Simulation summary

| Crystal | Case | Functional | Remark | Result |
|---|---|---|---|---|
| wurtzite aluminum nitride | Ge_Al-Hf_Al complex, charge -2, atom: N with 3 Al at 1.78 to 1.95 Å and 1 Hf at 2.01 Å, 2.0 Å from the defect | DFT-r2SCAN | - | Bader charge of N (ground state) -2.20 e; change in the Bader charge of N (from the perfect crystal) 0.21 e |
| pristine GaN (101̄0) facet | surface N atom (bonded to H and 3 Ga; level with the adsorbate-free surface's top heavy atom) beside reacted H2O2 (split into HO2 (on Ga) and H (on N)), θ = 1.01 nm⁻² | r2SCAN on r2SCAN+rVV10 geometries | other products may be lower | Bader charge of N (ground state) -1.50 e; Bader charge of N (with the core hole, counting its charge) -1.31 e |
| bare (101̄0) β-Si₃N₄ | surface N atom (bonded to 2 Si, and to Si of the adsorbate; level with the adsorbate-free surface's top heavy atom) beside reacted SiH2Cl2 (split into ClH2Si (on N) and Cl (on Si)), θ = 0.76 nm⁻² | r2SCAN on r2SCAN+rVV10 geometries | other products may be lower | Bader charge of N (ground state) -2.30 e; Bader charge of N (with the core hole, counting its charge) -1.73 e |
| hydroxylated monoclinic HfO2(-111), with 2.3 terminal OH and 2.3 bridging OH per nm² | N atom (bonded to 2 C and Si, and to Hf of the surface; one of 2 alike) of intact adsorbed SiH2(NEt2)2, coverage 0.57 per nm² | r2SCAN on r2SCAN+rVV10 geometries | - | Bader charge of N (ground state) -1.42 e; Bader charge of N (with the core hole, counting its charge) -1.28 e; adsorbate's gain of Bader electrons with the core hole (which overstates the charge transfer) 0.20; range of the initial-state N 1s shifts over the like atoms (highest less lowest) 0.19 eV |
| h-boron nitride | point defect C_B, at the measured lattice, charge -1, atom: N with 2 B at 1.43 Å and 1 C at 1.49 Å, 1.5 Å from the defect | DFT-r2SCAN | - | Bader charge of N (ground state) -1.91 e; change in the Bader charge of N (from the perfect crystal) 0.31 e |